Computed values

Sr4Zn3Ge in Pmm2 / r2SCAN (remark: metallic, and in good metals electrons carry most of the heat) / ratio of bulk to shear moduli (K/G): 1.82 / longitudinal sound velocity vL: 3.48 km/s / transverse wave speed cT: 1.96 km/s / average sound velocity: 2.18 km/s / Debye temperature θD: 207 K / lower limit of lattice thermal conductivity: 0.42 W/m-K